Computed values

rhombohedral Mn2Co3GaS8 (R-3m) by r²SCAN (remark: not the ground state) → bulk modulus 100 GPa
tetragonal Ag3TlGa2S6 (I-4), on the lattice of Ag3TlGa2Se6 by r²SCAN → bulk modulus 29 GPa
hexagonal Lu5Sb3S (P63/mcm) by PET-OMAD-S (machine-learned potential) → bulk modulus 70 GPa
monoclinic Au2HgGeS3Se (Cm) by PET-OMAD-S (machine-learned potential) → bulk modulus 38 GPa
cubic Ni3AuC (Pm-3m), on the lattice of Ni3AuO by SOGGA → bulk modulus 222 GPa
B5AlN4As2 (R3) by MACE-MPA-0 (machine-learned potential) → bulk modulus 130 GPa
cubic TiAgNiGa (F-43m) by r²SCAN → bulk modulus 152 GPa
rhombohedral PbBi2HfO6 (R3), on the lattice of CaBi2HfO6 by MACE-MPA-0 (machine-learned potential) → bulk modulus 95 GPa